First-principles data

Formula; Symmetry; Case; Theory; Remark; Result
adsorbate-free Si(001)-(2×1); -; reaction SiH3Cl(g) → SiH2Cl* + H* (dissociative adsorption) at neighbouring atoms of two dimers in one row (bare Ge and bare Ge), 2.36 nm² cell; HSE06-D3(BJ)//r²SCAN+rVV10; "not checked against measurements; a state with two lone dangling bonds may have a lower, spin-polarized form"; reaction energy relative to the separated reactants -1.59 eV
a C dangling bond (backed by three Si) near the interface of SiO2 on 4H-SiC(1-100); -; 1.4 Å into the 4H-SiC from interface 2; HSE06 hybrid DFT; "one site in one model; this method failed its lab check"; "0/-1 trap level above the valence band edge of 4H-SiC 1.71 eV; 0/-1 ionization level below the CBM of 4H-SiC 1.42 eV; ε(0/-1) − E_VBM, a-SiO2 4.21 eV; E_CBM(a-SiO2) − ε(0/-1) 3.26 eV"
single interstitial Rh atom in a-W50Si20N30; -; relaxed from the largest voids, mean over sites; r2SCAN meta-GGA; a learned potential made the glass; "electrons lost by Rh at the lowest-barrier hop's transition state (Bader analysis) -0.79 e; V_Bader(Rh) at the lowest-barrier saddle point 17.3 Å^3; magnetic moment of Rh at the saddle point of the lowest-barrier hop 0.0 Bohr magnetons; Rh nearest-neighbor distance in the transition state of the easiest hop 2.17 Å"
reaction Al(dmap)Cl2* → Al(dmap)Cl* + Cl* on Al-terminated θ-CuAl2(001); -; dmap: 1-dimethylamino-2-propoxide; rev-vdW-DF2; this method puts whole depositions too far uphill; surface reaction energy ΔE, each adsorbate in its own cell 0.09 eV
the gas-phase dissociation RuCpH(CO)2 → RuCpH(CO) + CO; -; -; r²SCAN-D4//ωB97X-D3(BJ); not checked against measurements; BDE at 0 K 2.74 eV
gaseous SiCl2(NEtMe)⁺; -; singlet, cation of: dichloro(ethylmethylamido)silicon; ωB97X-D3(BJ); -; "center-to-ligand Si-Cl separation 1.960 Å; Si–N interatomic distance 1.631 Å; angle Cl-Si-Cl 118 °; angle between the Si–Cl and Si–N bonds 121 °"
gaseous Ti(NEtMe)2; -; name: bis(ethylmethylamido)titanium; B2GP-PLYP-D3(BJ)//ωB97X-D3(BJ); not checked against measurements; "vertical IP 5.64 eV; AIE (cation rearranges) 5.17 eV; EA (vertical) 0.05 eV; electron affinity (adiabatic) 0.14 eV; VDE of the anion 0.18 eV"
amorphous In-Ga-Zn oxide (In:Ga:Zn = 4:1:1); -; "O atom (bonded to 2 In and 1 Zn; to 3 In and 1 Zn without the defect; 2.56 Å from the defect) at interstitial H (charge -1; as H on metal; nearest metals In at 1.8 Å, In at 2.5 Å, In at 2.9 Å, Zn at 3.3 Å and Zn at 3.5 Å)"; LAK on r²SCAN geometries; "such values missed their lab check; a learned potential made the glass; usually not the lowest form at this charge; includes a lasting rearrangement of the glass"; ¹⁷O C_Q -3.70 MHz
W(110) (clean surface); -; "HfI4 adsorbed on a full inhibitor layer of ethanol (bound by EtOH → C2H5O* + ½ H2; 6.7 per nm²), less one molecule per cell,, 1.48 nm² cell"; transition-state theory on optB88-vdW//r²SCAN+rVV10; "not checked against measurements; the reference layer relaxed to a lower form; with estimated vibrations"; "base-10 logarithm of the rate constant for desorption of the intact molecule in s⁻¹ at 150 °C 11.5; base-10 logarithm of the rate constant for desorption of the intact molecule in s⁻¹ at 250 °C 12.7"
H/Ge(100)-(2×1) at one H per dimer atom; -; PH3 adsorbed, 1.28 nm² cell; transition-state theory on optB88-vdW//r²SCAN+rVV10; not checked against measurements; "base-10 logarithm of the rate constant for desorption of the intact molecule in s⁻¹ at 150 °C 12.3; base-10 logarithm of the rate constant for desorption of the intact molecule in s⁻¹ at 250 °C 12.7; base-10 logarithm of the rate constant for desorption of the intact molecule in s⁻¹ at 350 °C 12.9; base-10 logarithm of the rate constant for desorption of the intact molecule in s⁻¹ at 450 °C 13.1"
amorphous indium zinc oxide with an atomic In:Zn ratio of 1:3; -; "O atom (bonded to 2 In and 2 Zn; 2.47 Å from the defect) at interstitial H (charge -1; as a hydroxyl; nearest metals Zn at 2.4 Å, In at 2.5 Å, Zn at 2.6 Å, In at 2.6 Å and Zn at 2.8 Å)"; r2SCAN meta-GGA; "not checked against measurements; a learned potential made the glass; metals trap two of the electrons, and in HSE06 such forms are almost never as stable as charge +1; includes a lasting rearrangement of the glass; without the cell's charged background, about 0.2 eV higher per unit of positive charge; with the core hole its sign may differ"; "initial-state O 1s core-level binding energy shift relative to the O average in the defect-free film -0.20 eV; initial-state contribution to the O 1s binding energy shift, referenced to the same atom with no defect present -0.10 eV"
Mo(110) (clean surface); -; pinacolborane adsorbed, 1.12 nm² cell, gas at 10 Pa; transition-state theory on optB88-vdW//r²SCAN+rVV10; not checked against measurements; log10 θ_eq of the intact molecule at 250 °C, neglecting reactions 0.0
the first transition state in the aqueous cleavage of the Si-O bond of SiF3-OSi(OH)F2 (a cluster model of SiO2) by HF with H3O⁺; -; "3 further explicit waters, etchant at 1 mol/L, its parts already together, associative path; at this point: Si-F forms"; ωB97M-V/SMD//B3LYP-D4; -; "Si-O Wiberg bond order (bond to the leaving group) 0.72; IAO-derived charge of the silicon center 2.12 e; IAO partial charge of the leaving oxygen atom -1.02 e; bond order (Wiberg) of the nascent Si–F bond 0.17"
Pt (platinum); Fm-3m; substitutional Li; DFT (PBEsol); this method missed its lab check; isotropic elastic dipole (positive for lattice expansion) -6.6 eV
gas-phase ion-pair formation e⁻ + WF6(NMe3) → WF5(NMe3)⁺ + F⁻ + e⁻; -; -; r²SCAN-D4//ωB97X-D3(BJ); not checked against measurements; thermodynamic threshold (T = 0 K) 8.36 eV
wurtzite Al0.75Sc0.25N alloyed with Mg and Zr at 4.17% and 4.17% of the cation sites, respectively; -; stress-free, one quasi-random Al32Sc12Zr2Mg2N48 cell, single domain; DFT-LDA; the same calculation in r2SCAN+rVV10 missed its lab check; "piezoelectric charge coefficient (d33) 26.7 pm/V; piezoelectric charge coefficient (d31) -9.7 pm/V; piezoelectric charge coefficient (d15) -3.1 pm/V; piezoelectric strain coefficient d33,f of a laterally clamped film, along c 13.45 pm/V"
amorphous In-Ga-Zn oxide (In:Ga:Zn = 1:4:1); -; O atom (neighbours Ga at 1.94 Å (which has 4 O), Ga at 1.95 Å (4 O), Ga at 2.06 Å (5 O), Zn at 2.31 Å (5 O)), defect-free, quenched sample 1; r²SCAN ΔSCF; "not checked against measurements; a learned potential made the glass"; O 1s core-level binding energy shift relative to the O average in the defect-free film 1.09 eV
anatase (titania); -; Fe replacing Ti, in its lowest form at each charge; HSE06 hybrid DFT; "the supercell may bias an open shell's anisotropy; a charge isn't stable at this strain; not checked against measurements"; change in charged-state formation energy at E_F = VBM, q = -2, hydrostatic ΔV/V = -1.5% 99 meV
aqueous TaO(OH)2-OTaO(OH)2 + H2PO4⁻ reaction (Ta–O cleavage, Ta2O5 cluster model); -; 3 further explicit waters, etchant at 1 mol/L, a path on which the metal first binds the new group; ωB97M-V/SMD//B3LYP-D4; "this method missed its lab check; includes the metal's uptake of water; the metal may hold too few waters; forms with a further bridge, which can be much lower, were left out"; electronic energy of the post-reaction complex with respect to the separated reactants -122.3 kJ/mol
post-reaction complex in the gas-phase reaction of MoCl5 with Si(OSiH3)3 to give MoCl4 and SiCl(OSiH3)3; -; "triplet; second reactant: a molecular model of an E′ centre, which is a threefold Si with an unpaired electron; surface modeled: silica"; PW6B95-D3(BJ)//ωB97X-D3(BJ); not checked against measurements; enthalpy at 298 K with respect to the infinitely separated reactants -353.7 kJ/mol
antiparallel bilayer of SnS2 on GaS sliding from AbbA BaC to AbbA CbA stacking; -; sites lettered from the bottom, anions in capitals, strained to a common lattice; r²SCAN+rVV10; not checked against measurements; "sliding barrier (out of AbbA BaC stacking) 14.69 meV per unit cell; sliding barrier per area (out of AbbA BaC stacking) 1.300 meV/Å²; sliding barrier (out of AbbA CbA stacking) 13.56 meV per unit cell"
4-atom W cluster on the β-Si3N4(10-10) surface with NH2 and NH groups at 4.5 and 4.5 per nm², respectively; -; lowest form found, unreacted with the surface; r²SCAN+rVV10; "this method missed its lab check; rests on an intact structure that is metastable against reacting with the surface"; "E_f/atom, referenced to the bulk metal 3.98 eV; per-atom atomisation energy of the adsorbed cluster into gas-phase atoms, leaving the clean slab 4.37 eV; ΔE of fission into supported clusters of size 2 and 2 5.34 eV"
freestanding (101)-oriented Hf0.5Zr0.5O2 thin film 12 cation layers thick, cut from the ferroelectric orthorhombic Pca2_1 phase; -; polar axis c, Hf and Zr in alternate planes, with 1 × (F⁻ added on the positive face and O replaced by F on the negative face) per 37 Å² cell; LDA on r²SCAN+rVV10 geometries; not checked against measurements; "E_surf (mean of both faces, relative to the crystal and free HF and H2O at 0 K) 1.20 J/m2; energy with respect to the bulk monoclinic (P21/c) phase and isolated HF and H2O molecules at 0 K 273.4 meV per cation; total energy of the corresponding bulk phase relative to the bulk m-phase (P21/c) 43.3 meV per cation; per-pair energy of placing charges on the bare film's surfaces by reaction with HF and elimination of H2O (negative means energetically favourable) -4.488 eV; ΔE_vac (P+ surface minus P− surface) -0.31 eV"
bare Ru(0001) slab; -; "Al atom (in C2H6Al; bonded to 2 C, and to 3 Ru of the surface) of the adsorbed product of the step AlMe3 → AlMe2* + Me*, coverage 0.99 per nm²"; r²SCAN ΔSCF on r²SCAN+rVV10 geometries; "its lab check passed, but had no case like this; its calibration, in a metal, may not carry over; the product may have lower forms"; Al 2p3/2 core-electron binding energy (CEBE) from E_F on a scale anchored to one measured line 72.48 eV
amorphous indium gallium oxide with an atomic In:Ga ratio of 2:1; -; "Ga atom (bonded to 6 O; 3.77 Å from the defect) at interstitial H (charge -1; as a hydroxyl; nearest metals Ga at 2.3 Å, In at 2.6 Å, Ga at 2.7 Å, In at 3.0 Å and Ga at 3.5 Å)"; r2SCAN meta-GGA; "not checked against measurements; a learned potential made the glass; it may ionize in a larger cell; metals trap two of the electrons, and in HSE06 such forms are almost never as stable as charge +1; includes a lasting rearrangement of the glass; without the cell's charged background, about 0.2 eV higher per unit of positive charge; with the core hole its sign may differ"; "initial-state Ga 1s core-level binding energy shift relative to the Ga average in the defect-free film -0.01 eV; initial-state contribution to the Ga 1s binding energy shift, referenced to the same atom with no defect present 0.04 eV"
surface of amorphous InGaZnO4, initially clean, on which O atoms at an areal density of 6.0 nm⁻² have each been replaced with 2 Cl; -; 1.16 nm² cell; HSE06//r²SCAN+rVV10; "a rebuilt layer, which a real surface needn't reach; one patch of a glass that a learned potential made"; shift of the vacuum level from the unmodified surface, relative to the potential deep in the slab 1.05 eV
gas-phase reaction In(iPr)3 → InH(iPr)2 + propene; -; -; ωB97M-V//PBE0-D3(BJ); not checked against measurements; "Δ‡H at 298 K (one step) 138.8 kJ/mol; Gibbs free energy of activation at 298 K and 1 bar (one step) 147 kJ/mol; Gibbs free energy of activation at 500 K and 1 bar (one step) 152 kJ/mol; Gibbs free energy of activation at 700 K and 1 bar (one step) 156 kJ/mol"
Hf0.5Zr0.5O2 in the monoclinic P21/c structure, Ca content 3.12% of cation sites, oxygen-vacancy content 1.56% compensating and 1.56% uncompensated, per oxygen site; -; stress-free, one quasi-random Zr16Hf15CaO62 cell; HSE06 on r²SCAN+rVV10 geometries; not checked against measurements; relative energy with respect to the ferroelectric Pca2_1 phase -51.7 meV per formula unit
bare Ru(0001) versus methylated amorphous SiO2 (a model of SiOCH), with 2.8 Si-CH3 and 1.4 OH per nm²; -; "initial uptake of tricarbonyl(2,3-dimethylbutadiene)ruthenium after the inhibitor acetic acid (100 Pa; a layer with a one-molecule gap in each cell wherever it stays, which leaves SiOCH with none), precursor at 10 Pa"; transition-state theory on r²SCAN+rVV10 (no better than guessing on published processes); "this method missed its lab check on sticking probabilities; first steps on ideal surfaces, not a film's selectivity; one patch of a glass that a learned potential made; the limits are for a further step that takes 1 s or no time; the slab may have a lower form; this approach missed its lab check on selectivity; uptake on Ru(0001) is rough; uptake on SiOCH may be too low"; "lower limit of log10 r_uptake(Ru(0001)) − log10 r_uptake(SiOCH) at 150 °C -11.9; lower limit of log10 r_uptake(Ru(0001)) − log10 r_uptake(SiOCH) at 250 °C -9.7; lower limit of log10 r_uptake(Ru(0001)) − log10 r_uptake(SiOCH) at 350 °C -8.2; upper bound on log10 of the uptake-rate ratio, Ru(0001) to SiOCH, at 150 °C -10.6; upper bound on log10 of the uptake-rate ratio, Ru(0001) to SiOCH, at 250 °C -7.0; upper bound on log10 of the uptake-rate ratio, Ru(0001) to SiOCH, at 350 °C -5.5"
gaseous Ir(thd); -; name: (2,2,6,6-tetramethyl-3,5-heptanedionato)iridium; binary-encounter-Bethe (BEB) theory on Hartree-Fock orbitals with an ωB97M-V threshold; "not checked against measurements; Hartree-Fock's electronic state may differ from DFT's"; "maximum total EI cross section 36.3 Å²; incident electron energy at maximum ionization cross section 77 eV"
gas-phase ion-pair formation e⁻ + Al(EtCp) → Al⁺ + EtCp⁻ + e⁻; -; -; ωB97M-V//ωB97X-D3(BJ); not checked against measurements; thermodynamic threshold (T = 0 K) 8.01 eV
LuNiP; P63/mmc; r2SCAN structure; PBEsol + Boltzmann transport with a constant mean free path; the same calculation in r2SCAN missed its lab check; "apparent carrier density 1/(e·abs(⟨R_H⟩)) at 295 K 4.96 ×10²² cm⁻³; μ_H(295 K) per nm of mean free path 0.778 cm²/(V s)"